Calculated properties

BaAuGa2 intermetallic [#63], (001) slab, 7.2 Å thick film / PBEsol / WF: 3.0 eV
yttrium hafnium antimonide (YHfSb), (100) slab, about 8 Å thick, orientation given in the ordered crystal's axes, with scandium in place of the outermost yttrium / r2SCAN / WF: 3.9 eV
MgSc2Co intermetallic [#123], (110) slab, 8.8 Å thick film / r2SCAN / WF: 3.6 eV
zirconium titanium bismuth antimonide (Zr2Ti2BiSb) [#107], (100) slab, 6.0 Å thick film / PBEsol / WF: 3.8 eV
Ca2Pd6Ga [C2/m], (001) surface, 17.6 Å film / HSE06 / WF: 4.8 eV
lanthanum rhodium phosphide (LaRh2P2) [#129], (100) slab, 8.3 Å thick film / vdW-DF3-opt2 / WF: 4.1 eV
palladium tin antimonide (Pd6SnSb2) [#189], (10-10) slab, 19.3 Å thick film / r2SCAN+SOC / WF: 4.6 eV
ZrTi2Nb6 intermetallic [#12], (010) slab, 6.9 Å thick film / PBEsol / WF: 4.6 eV
LaY3In2 intermetallic, (110) slab, ~9 Å thick ({10-10} of the parent hexagonal lattice), outermost In replaced by Ga / PBEsol / WF: 3.5 eV
indium tin antimonide (InSnSb) [#156], (11-20) slab, 8.6 Å thick film / r2SCAN / WF: 4.3 eV
Sr3Ir2Ga4 intermetallic [#12], (010) slab, 6.7 Å thick film / r2SCAN / WF: 3.4 eV
Ca2LaZn3 intermetallic [#123], (110) slab, 10.2 Å thick film / WC / WF: 1.9 eV